Calculated properties

With B3LYP-D4/C-PCM, we obtain for the third intermediate in the aqueous cleavage of the Si-O bond of Si(OH)2F-OH by HF with H3PO4 (3 further explicit waters, etchant at 1 mol/L, its parts already together, associative path; at this point: adduct) a Si-O distance (bond to the leaving group) of 1.863 Å. With ωB97M-V//ωB97X-D3(BJ), we obtain for the gas-phase dissociative electron attachment e⁻ + SbH2(NHtBu) → SbH2 + NHtBu⁻ (remark: not checked against measurements) a thermochemical threshold energy at 0 K of 1.58 eV. Calculations on the oxygen-carbon pair (O_N–C_N) in sinoite (disilicon dinitride oxide) (charge +1, spin 1/2, about C1 symmetry, nucleus: O with 3 Si at 1.76 to 1.80 Å, part of the defect, 2.8 Å from the atom with the most spin) with r2SCAN on HSE06 geometries yield a quadrupole coupling eQVzz/h of ¹⁷O of 6.20 MHz and a net spin on the atom (in its Voronoi cell) of -0.001 electrons. With r2SCAN-D4//ωB97X-D3(BJ), we obtain for the gas-phase reaction Ru(dmbd)(CO)2 + SiH3NHSiH3 → RuH(N(SiH3)2)(dmbd)(CO)2 (second reactant: a molecular model of an imide bridge; surface modeled: silicon nitride; dmbd: 2,3-dimethylbutadiene) (remark: not checked against measurements; the new group bends back onto the metal, which a surface may not allow; an atom bridges the metal and another atom in the product) a reaction enthalpy at 298 K of -22.3 kJ/mol. Calculations on the silicon-boron pair (Si_Hf–B_Si) in hafnon (hafnium orthosilicate) (charge 0, spin 1/2, about C1 symmetry, nucleus: O with 1 Si at 1.68 Å and 1 Hf at 2.49 Å, with the most spin) with HSE (remark: a lower, rearranged state exists) yield an isotropic ¹⁷O hyperfine coupling a of -59.4 MHz, an axial ¹⁷O hyperfine coupling b (A∥ = a + 2b) of -115 MHz, a net spin on the atom (in its Voronoi cell) of 0.720 electrons, a net s spin on the atom (in its PAW sphere) of 0.012 electrons and a net p spin on the atom (in its PAW sphere) of 0.605 electrons. With r2SCAN on r2SCAN+rVV10 geometries, we obtain for a Cl atom (in AlCl2; bonded to Al) of reacted AlCl3 (split into AlCl2 (on Ga and N) and Cl (on Ga)) on clean (101̄0) surface of GaN (coverage 1.01 per nm²) (remark: other products may be lower) a Bader charge of Cl (ground state) of -0.80 e, a Bader charge of Cl (with the core hole, counting its charge) of 0.00 e and an adsorbate's gain of Bader electrons with the core hole (which overstates the charge transfer) of 0.18. With PBEsol on HSE06 geometries, we obtain for the lanthanum-calcium pair (La_Al–Ca_Al) in α-aluminum oxide (charge 0, spin 1/2, about C1 symmetry, nucleus: O with 4 Al at 1.85 to 1.99 Å, 2.58 Å from the atom with the most spin) an isotropic ¹⁷O hyperfine coupling a of -2.08 MHz, an axial ¹⁷O hyperfine coupling b (A∥ = a + 2b) of -5.20 MHz, a quadrupole coupling eQVzz/h of ¹⁷O of 2.15 MHz and a net spin on the atom (in its Voronoi cell) of 0.030 electrons. Calculations on the gas-phase protolysis Ni(CH2CHCH2)Cp + HBr → Ni(CH2CHCH2)Br + CpH with CCSD(T)//ωB97X-D3(BJ) (remark: the same calculation in ωB97M-V missed its lab check on transition metals' reaction enthalpies; a large T1 diagnostic) yield a reaction enthalpy at 298 K of 50.1 kJ/mol.